Within r²SCAN+rVV10, an N atom (bonded to 3 F, and to Ti of the surface) of intact adsorbed NF3 on clean TiN(100) (adsorption density 0.86 nm⁻²) (remark: at best metastable, as a reacted form is lower) is found to have a shortest N–F bond length of 1.38 Å, a maximum bond distance r_max(N–F) of 1.39 Å, a bond length between adsorbate N and surface Ti of 2.39 Å and a height above the topmost non-hydrogen atom of the adsorbate-free surface of 2.3 Å.